{"formula": "a-GaZnO (Ga:Zn = 1:1)", "case": "Zn atom (neighbours O at 1.88, 1.97 and 2.03 Å; nearest metal Ga at 2.74 Å; 1.54 Å from the defect) at an O vacancy (charge +1; the missing O was bonded to 2 Ga and 1 Zn; nearest metals Zn at 1.5 Å, Ga at 1.8 Å, Ga at 3.0 Å, Ga at 3.1 Å and Ga at 3.3 Å)", "xc": "LAK on r²SCAN geometries", "remark": "a learned potential made the glass; this form is never the stable one in HSE06", "s-orbital spin population in the atom's PAW sphere [electrons]": 0.036, "l = 1 projected spin population in the atom's PAW augmentation sphere [electrons]": 0.039, "atomic d spin population ρd within the PAW radius [electrons]": 0.012}
{"formula": "the gas-phase dissociation TiF4(OH2)⁺ (in loosely held pieces) → TiF4 + H2O⁺", "xc": "ωB97M-V//ωB97X-D3(BJ)", "remark": "not checked against measurements; DFT may falsely share the charge between the ion's pieces", "dissociation energy at 0 K [eV]": 1.15}
{"formula": "N_O in amorphous In-Ga-Zn-O (In:Ga:Zn = 2:1:2)", "case": "O site originally coordinated by Zn (1.98 Å) and two In (2.08, 2.09 Å), EF at the CBM, referenced to ½N₂ and ½O₂", "xc": "HSE06 (relaxed in HSE06)", "remark": "a learned potential made the glass; not checked against measurements, and a related check on crystals missed; one site in one model", "E_f (q = +1) [eV]": 5.41, "E_f (q = 0) [eV]": 4.49, "E_f (q = -1) [eV]": 3.93}
{"formula": "polar orthorhombic Hf₀.₅Zr₀.₅O₂ with Ge substituting for 6.25% of the cations", "case": "(111) film, -1% biaxial strain, Hf₁₅Zr₁₅Ge₂O₆₄ SQS cell, homogeneous polarization switching via the tetragonal phase", "xc": "HSE06 on r²SCAN+rVV10 geometries", "remark": "the tetragonal structure is distorted", "theoretical band-gap energy (at the transition state) [eV]": 5.78}
{"formula": "polar orthorhombic (Pca21) HfO2 with Sc on 6.25% of the cation sites and Ta on 6.25% of the cation sites", "case": "stress-free, one quasi-random Hf28Sc2Ta2O64 cell", "xc": "HSE", "remark": "not checked against measurements", "B_VRH [GPa]": 214, "G_VRH [GPa]": 117}
{"formula": "isolated neutral Mg–Os diatomic system", "case": "lowest-energy electronic solution found, classical scattering integral over the repulsive part of the pair potential, energy as ECM", "xc": "scalar-relativistic CCSD(T)", "remark": "not checked against measurements", "diffusion cross-section Q⁽¹⁾ at E = 100 eV [Å²]": 3.80}
{"formula": "m-HfO₂", "case": "Fᵢ, net spin moment: 2 μB for charge +1, 1 μB for charge 0, metastable defect configuration for charge +1", "xc": "HISS + one-dimensional multiphonon theory with HSE06 coupling", "remark": "the same atoms are lower as another defect; the host also self-traps holes; from an extrapolated curve; near or past the s-wave limit, so it only shows fast capture; such values missed their lab check badly, and real capture can be far faster", "direct NMP hole capture cross section, 300 K, charge state 0 [cm²]": 2.3e-14}
{"formula": "a-InGaO (In:Ga = 1:1)", "case": "O atom (bonded to 3 Ga; 2.73 Å from the defect) at interstitial H (charge -1; as H on metal; nearest metals Ga at 1.7 Å, In at 2.0 Å, Ga at 2.7 Å, In at 3.3 Å and In at 3.3 Å)", "xc": "HSE06 on r²SCAN geometries", "remark": "such values missed their lab check; a learned potential made the glass; usually not the lowest form at this charge", "¹⁷O quadrupolar coupling constant C_Q [MHz]": 5.82}
{"formula": "formation of CH₂* and an adsorbed nitrogen atom from CH₂N* on silicon-terminated C49-type TiSi₂(021) (Miller indices for a < c < b)", "xc": "harmonic transition-state theory on rev-vdW-DF2", "remark": "this method missed its lab check on barriers", "log10 k_fwd (s⁻¹) at 200 °C": 4.4, "log10 k_fwd (s⁻¹) at 300 °C": 5.9, "log10 k_fwd (s⁻¹) at 400 °C": 7.0, "log10 kb (s⁻¹ per site, unit coverages) at 300 °C": 0.2}
{"formula": "beta-Si₃N₄", "case": "Si_N-O_N associate, charge -2, on the N site with 3 Si at 1.73 to 1.74 Å, atom: Si with 4 Si at 2.17 to 2.67 Å and 1 N at 2.75 Å, part of the defect", "xc": "r²SCAN", "Si Bader charge q (ground state) [e]": 0.89, "Si Bader charge variation ΔQ with respect to the perfect lattice [e]": -2.19}
{"formula": "(2×1)-reconstructed silicon (100) surface with one fluorine atom bonded to each dimer atom", "case": "recoil ejection of F from the surface, kick 25° from the outward normal at a random open azimuth to the F atom, which has 1 F-Si bond to the surface and is outermost, 1.18 nm² cell at 0 K", "xc": "HSE06 on r²SCAN geometries", "remark": "the same calculation in r2SCAN missed its lab check on differences between elements' cohesive energies", "unrelaxed removal energy of neutral F (all atoms fixed) [eV]": 5.61}
{"formula": "the reaction Si3H8* + I* → SiH3SiH2SiH2* + HI* on Sc/Si-terminated ScSi(010) (axes c < a < b)", "xc": "rev-vdW-DF2", "remark": "this method missed its lab check; the program warned about an electronic state; only an estimate, as no saddle converged", "transition-state energy relative to the separately adsorbed reactants [eV]": 2.58}
{"formula": "gaseous ScF3", "case": "name: scandium trifluoride", "xc": "ωB97M-V//ωB97X-D3(BJ)", "Sc-centred 4s character of the orbital holding the additional electron in the structurally relaxed anion [%]": 44, "Sc-centred 3d character of the orbital holding the additional electron in the structurally relaxed anion [%]": 30, "residual weight of the relaxed anion's extra-electron orbital after projecting out the occupied free-atom shells [%]": 25, "root-mean-square orbital radius r_rms of the excess electron (relaxed anion) [Å]": 2.2}
{"formula": "clean TiN(100)", "case": "tricarbonyl(trimethylenemethane)ruthenium adsorbed on a full inhibitor layer of bis(dimethylamino)dimethylsilane (bound by SiMe2(NMe2)2 → SiC4H12N* + C2H6N*; 1.1 per nm²), 1.78 nm² supercell", "xc": "r²SCAN+rVV10", "remark": "its electronic state is in doubt", "shortest O–Ti distance between the molecule and the surface (O in the molecule, Ti in the surface) [Å]": 2.33, "vertical distance of the precursor's Ru above the undisturbed layer's highest heavy atom [Å]": 2.1, "Bader charge of the adsorbate [e]": -0.13}
{"formula": "amorphous In-Zn oxide (In:Zn = 1:2)", "case": "Zn atom (bonded to 4 O; 3.92 Å from the defect) at an O vacancy (charge 0; the missing O was bonded to 2 In and 2 Zn; nearest metals In at 1.5 Å, Zn at 1.9 Å, In at 2.6 Å, Zn at 3.0 Å and Zn at 3.0 Å)", "xc": "HSE06 on r²SCAN geometries", "remark": "such values missed their lab check; a learned potential made the glass", "electric quadrupole interaction constant C_Q(⁶⁷Zn) [MHz]": 33.4}
{"formula": "the gas-phase dissociative ionization e⁻ + SbS2 → SbS + S⁺ + 2 e⁻", "xc": "r²SCAN-D4//ωB97X-D3(BJ)", "remark": "not checked against measurements", "thermodynamic threshold (T = 0 K) [eV]": 13.08}
{"formula": "Al₃Sc", "sg": "Pm3̄m", "case": "W diffusing by the vacancy mechanism, substitutional on the Al site, paired with an Al vacancy, chemical potentials limited by the elemental phases or spontaneous vacancy formation, competing compounds neglected", "xc": "r²SCAN", "remark": "this method missed its lab check; diffusion in real samples may be far faster", "Al-rich activation energy for diffusion via equilibrium vacancies [eV]": 3.71, "Sc-rich activation energy for diffusion via equilibrium vacancies [eV]": 3.05}
{"formula": "sublimation 1/2 In2(C7H17N2O)2(Me)4(s) → InC9H23N2O(g) (C7H17N2O has SMILES CN(C)CC([O-])CN(C)C)", "case": "molecular crystal, space group P-1, 1 formula unit per primitive cell, an ordered model of a disordered crystal", "xc": "r²SCAN+rVV10//rev-vdW-DF2", "remark": "the same calculation in rev-vdW-DF2 missed its lab check on differences between like compounds", "electronic energy change on sublimation (no vibrational terms) [kJ/mol]": 171.0, "latent heat of sublimation at 298 K [kJ/mol]": 166.4}
{"formula": "a-Si₂N₂O with NH₂, OH and NH surface densities of 1.7, 3.4 and 3.4 nm⁻²", "case": "reaction aniline → NHPh* + H* (by N-H scission, opening one of the surface's Si-N bonds), A = 1.18 nm², P = 10 Pa", "xc": "transition-state theory on ωB97M-V//r²SCAN+rVV10", "remark": "r2SCAN+rVV10 missed its lab check on sticking probabilities; its edge-sharing tetrahedra may be unusually reactive; one patch of a glass that a learned potential made; the slab has a lower form; with estimated vibrations", "log k (base 10, k in s⁻¹) for the surface reaction from the adsorbed state at 250 °C": -4.8}
{"formula": "Ru", "case": "Ru-vacancy-assisted migration of Ru-site Sn, path: the lowest for long-range travel", "xc": "GGA-PBEsol", "migration energy [eV]": 2.68}
{"formula": "4H-SiC", "sg": "P63mc", "case": "interstitial Si, 4H polytype, charge -1, spin 1/2, about C1 symmetry, nucleus: Si with 2 C at 1.84 to 1.87 Å and 4 Si at 2.04 to 2.55 Å, part of the defect, 2.04 Å from the atom with the most spin", "xc": "DD-PBE0 on HSE06 geometries", "remark": "this charge is never the stable one; rough, as it's sensitive to the k-mesh; the isotropic part lacks core polarization", "Fermi-contact hyperfine coupling a for silicon-29 [MHz]": 2.62, "²⁹Si dipolar hyperfine coupling T (A∥ = a_iso + 2T) [MHz]": -5.01}
{"formula": "amorphous In-Ga-Zn oxide (In:Ga:Zn = 1:3:2)", "case": "O atom (bonded to 2 In and 1 Ga; 3.03 Å from the defect) at interstitial H (charge +1; as a hydroxyl; nearest metals Ga at 2.4 Å, Ga at 2.5 Å, Ga at 2.5 Å, Ga at 2.7 Å and In at 3.2 Å)", "xc": "HSE06 on r²SCAN geometries", "remark": "such values missed their lab check; a learned potential made the glass", "¹⁷O quadrupolar coupling constant C_Q [MHz]": 5.95}
{"formula": "ZrAl₃", "sg": "I4/mmm", "case": "(101)-oriented surface, outer planes as cut: Al/Al/Al/Zr at depths of 0.0/0.5/1.0/1.5 Å, axes: 4.0 × 4.0 × 17.3 Å", "xc": "optB88-vdW//rev-vdW-DF2", "remark": "not checked against measurements", "vacuum work function [eV]": 4.70, "measured": "ZrAl3 (phase not stated): work function = 3.31 eV (1400 K, approximate)"}
{"formula": "bare tungsten(110)", "case": "MoCl5 adsorbed on a full inhibitor layer of CF3COOH (bound by CF3COOH → C2OF3* + O* + ½ H2; 3.4 per nm²), less one molecule per cell,, A = 1.48 nm², P = 10 Pa", "xc": "transition-state theory on rev-vdW-DF2//r²SCAN+rVV10", "remark": "not checked against measurements; with estimated vibrations", "log10(θ) at adsorption-desorption equilibrium for the intact molecule, 400 °C, reactions ignored": -0.2}